Crystal; Symmetry; Method; Remark; Result
Sr3YMg8(PO4)8; P3; PBE0; the magnetic order is undecided; "maximum magnetic moment on an individual atom 0.09 μB; saturation magnetic polarisation Js 0.02 T"
rhombohedral Ba2PdAl; R3m; r2SCAN+rVV10; the magnetic order is undecided; "maximum magnetic moment on an individual atom 0.07 μB; saturation magnetic polarisation Js 0.06 T; magnitude of the spin polarisation P at the Fermi energy 36 %"
Hf2CoAs; P21/m; r2SCAN; -; "maximum magnetic moment on an individual atom 0.78 μB; saturation magnetic polarisation Js 0.00 T; magnitude of the spin polarisation P at the Fermi energy 0.00 %; energetic preference for ferromagnetism over the lowest-lying alternative ordering -10 meV per magnetic atom"
rhombohedral Fe2Ge3; R-3c; r2SCAN; -; "maximum magnetic moment on an individual atom 1.85 μB; saturation magnetic polarisation Js 0.00 T; magnitude of the spin polarisation P at the Fermi energy 0.00 %; energetic preference for ferromagnetism over the lowest-lying alternative ordering -92 meV per magnetic atom"